Calculated properties

Crystal; Symmetry; Method; Result
ZnMnScS4; Imma, no. 74; r2SCAN+SOC; "magnetocrystalline anisotropy K 0.069 MJ/m³; MCA energy 0.059 meV per magnetic atom; anisotropy field B_a 0.51 T; magnetic hardness parameter 0.86; upper bound on (BH)_max 23 kJ/m³"
HfRhPt6; P4/mmm; r2SCAN+SOC; "magnetocrystalline anisotropy K 1.24 MJ/m³; MCA energy 0.96 meV per magnetic atom"
Cr3FeP4; Pm, no. 6; r2SCAN+SOC; "magnetocrystalline anisotropy K 0.31 MJ/m³; MCA energy 0.067 meV per magnetic atom; anisotropy field B_a 2.9 T; magnetic hardness parameter 2.34; upper bound on (BH)_max 14 kJ/m³"
HfZrCo; Fmmm, no. 69; r2SCAN+SOC; "magnetocrystalline anisotropy K 0.19 MJ/m³; MCA energy 0.066 meV per magnetic atom"